At the RPBE//rev-vdW-DF2 level, the reaction Mo((CH3)3CN)2(N(CH3)2)2* → Mo((CH3)3CN)2(CH3NCH2)(N(CH3)2)* + H* on Mo(110) precovered with 3.4 C2H5 per nm² (slab cell with a surface area of 1.75 nm²) (remark: the layer rearranges into a higher form than its reference, and a lower one may exist) shows a saddle-point energy with respect to the gaseous reactant of 3.54 eV and a transition-state energy relative to that on the clean surface, both referenced to the gas phase of 3.49 eV. At the r²SCAN+rVV10//rev-vdW-DF2 level, the elementary step HCOOH* → COOH* + H* on EtCp-covered Ru(0001) (1.3 EtCp nm⁻²) (slab cell with a surface area of 1.59 nm²) (remark: the same calculation in rev-vdW-DF2 missed its lab check on clean surfaces' barriers; any barrier to entering the layer is left out; the top lies below the separated reactants or products) shows a saddle-point energy with respect to the gaseous reactant of -0.94 eV. At the r²SCAN+rVV10//rev-vdW-DF2 level, the reaction Rh(cod)(Cp)* → Rh(cyclo[CH2CH2CHCHCH2CHCHCH])(Cp)* + H* on Rh(111) precovered with 1.3 (Cp) per nm² (1.57 nm² cell, cod: 1,5-cyclooctadiene) (remark: the same calculation in rev-vdW-DF2 missed its lab check on clean surfaces' barriers; any barrier to entering the layer is left out; the slab's lower magnetic state isn't used) shows a saddle-point energy with respect to the gaseous reactant of -0.80 eV.